Calculated properties

r2SCAN+rVV10 gives an inhibitor layer of pentanenitrile (bound by BuCN + H* → C5H10N*) on amorphous Al₂O₃ surface bearing 7.2 OH groups per nm² (in-plane cell area 1.11 nm², areal density of 0.9 molecules/nm²) (remark: one patch of a glass that a learned potential made; sensitive to the site; the slab has a lower form; this layer may not form) a surface coverage θ from the molecules' van der Waals radii of 0.31, a largest gap diameter of 7.3 angstrom and an average adsorbate height above the surface (to the top atom of each molecule) of 2.7 angstrom.

r2SCAN+rVV10 predicts that an inhibitor layer of methanethiol (bound by MeSH → CH3S* + ½ H2) on clean TiN(100) surface (in-plane cell area 1.78 nm², areal density of 0.6 molecules/nm²) (remark: its electronic state is in doubt) has a surface coverage θ from the molecules' van der Waals radii of 0.10, a largest gap diameter of 13.5 angstrom and an average adsorbate height above the surface (to the top atom of each molecule) of 3.7 angstrom.